First-principles data

Q: What does r²SCAN give for V$_{6}$Rh$_{28}$Cd$_{7}$Zn$_{18}$Si (Cm)?
A: The calculated band gap is 0.00 eV.

Q: What does HSE06 with spin-orbit coupling where it matters, over all directions give for BeSiN$_{2}$ (Pmc2$_{1}$)?
A: The m$_{e}$* is 0.46 m0.

Q: What does r²SCAN give for Ta$_{31}$Sb$_{5}$Se$_{4}$ (P4)?
A: The calculated band gap is 0.00 eV.

Q: What does r2SCAN+U give for Y2HgMn4Te4O24 (P21/m)?
A: The atomic volume is 12.6 A^3/atom.

Task: estimate the r2SCAN+rVV10 result for LiBi$_{3}$O$_{8}$(101) surface (Immm).
Answer: surface formation energy 0.67 J/m2

Q: What does HSEsol give for Ag15Cd8SnGe8BSe31 (P1)?
A: The mass per unit volume is 5.78 g cm⁻³.

Task: estimate the r²SCAN result for ScVC$_{2}$ (P6$_{3}$/mmc).
Answer: mass per unit volume 4.70 g cm⁻³, cohesive energy 6.63 eV per atom and DOS(E$_{F}$) 0.325 per eV per atom

Task: estimate the HSE result for PdO$_{2}$ (P$\bar{3}$m1).
Answer: calculated direct gap E$_{g}$^dir 2.88 eV

Task: estimate the r2SCAN+rVV10 result for Sc$_{6}$Ge$_{5}$Se$_{18}$ (P$\bar{3}$m1) (remark: the magnetic order is undecided).
Answer: largest local moment 0.06 Bohr magnetons, saturation magnetization 0.02 T, abs(P(E$_{F}$)) 23 % and min(E$_{non}$-FM) − E$_{FM}$ 1 meV per magnetic atom

Q: What does r2SCAN+rVV10 give for CsPt2Sb (Pmmn)?
A: The net magnetization is 0.00 μB per atom.

Task: estimate the r2SCAN (on a learned potential's structures, which DFT didn't relax again where its forces were small, with any size correction from that potential's own relaxations) result for Ca$_{3}$Al$_{2}$Te$_{2}$O$_{12}$ (I4$_{1}$/acd) (ion: Cu, by: interstitial, directions: 1).
Answer: diffusion barrier of interstitial copper along the most favourable path 4.06 eV

Task: estimate the the study of adsorption in HSE06 (starting from r2SCAN's structures) result for Bi$_{12}$MnO$_{20}$(110) surface (I222) (slab: large).
Answer: adsorption energy E$_{ads}$ of NH$_{3}$ calculated with the HSE06 hybrid functional -0.49 eV